With HSE06, we obtain for tetragonal TiSiO4 (titanium orthosilicate) [I41md] a formation energy of -2.89 eV per atom. With HSE06, we obtain for tetragonal CdPbGe2P4 [I-4] a formation energy of 0.05 eV per atom.